DFT results

| compound | space group | case | functional | remark | result |
|---|---|---|---|---|---|
| wurtz-kesterite Li2ZnSnS4 | - | - | PET-MAD corrected by r2SCAN, by classical dynamics | an upper limit | log₁₀ D*(Li) (value or upper bound, 600 K, 2% Li vacancies, MD with a DFT-corrected MLIP) -7.08 cm²/s; log Li-ion conductivity (or upper bound) at 600 K with 2% Li vacancies -2.29 log₁₀ of S/cm |
| Li2TeO4 | P-1 | element: Li, temperature: 600, vacancies: 2 | PET-MAD corrected by r2SCAN, by classical dynamics | - | log₁₀ D*(Li) (value or upper bound, 600 K, 2% Li vacancies, MD with a DFT-corrected MLIP) -6.51 cm²/s; log Li-ion conductivity (or upper bound) at 600 K with 2% Li vacancies -1.49 log₁₀ of S/cm; activation energy for Li diffusion with 2% Li vacancies from MD with a DFT-corrected potential 0.27 eV |